Calculated properties

Calculations on the gas-phase electron-impact dissociative ionization CH2SiH3 + e⁻ → CH2⁺ + SiH3 + 2e⁻ (parent molecule: silylmethyl radical) with PBE0-D3(BJ)//ωB97X-D3(BJ) (remark: not checked against measurements) yield a thermodynamic threshold energy at 0 K of 14.56 eV.